crystal, symmetry, method, result
C17H16N2, P-1, r2SCAN+rVV10, elastic constant (C45) 0.1 GPa; elastic constant (C46) 1.4 GPa; elastic constant (C56) 1.6 GPa
NbW2Si6, C222, r2SCAN meta-GGA, elastic constant (C11) 421 GPa; elastic constant (C12) 76.5 GPa; elastic constant (C13) 120 GPa; elastic constant (C22) 445 GPa; elastic constant (C23) 113 GPa; elastic constant (C33) 488 GPa
La3Cu4Zn7, C2/m, r2SCAN meta-GGA, elastic constant (C46) -4.8 GPa
CsYCdSe3, Cmcm, r2SCAN+rVV10, elastic constant (C11) 64.3 GPa; elastic constant (C12) 15.5 GPa; elastic constant (C13) 14.3 GPa; elastic constant (C22) 35.1 GPa; elastic constant (C23) 10.5 GPa; elastic constant (C33) 79.5 GPa